According to PBEsol, Hf2Ru6C (Fm-3m) has a Poisson's ratio (Hill average) of 0.297, a longitudinal speed of sound in a polycrystal of 5.871 km/s, a transverse speed of sound in a polycrystal of 3.157 km/s and an elastic Debye temperature of 437.4 K.